First-principles data

1. MgO (space group Fm-3m), Hg incorporated on the Mg sublattice (Hg<sub>Mg</sub>), charge state -1, S = 1/2, approximately O<sub>h</sub> symmetry: r²SCAN on HSE06 geometries summed spin population Σρ(Hg) 0.32 electrons, summed spin population Σρ(Mg) 0.12 electrons, summed spin population Σρ(O) 0.57 electrons